When Ru substituting for Al at the Σ7 (321)[-111] symmetric tilt grain boundary in CsCl-type NiAl (1.09 solute atoms per nm²) is calculated with RPBE (remark: not checked against measurements), the segregation energy from the same sort of site in bulk NiAl (negative if bound) (most stable site) is -0.48 eV.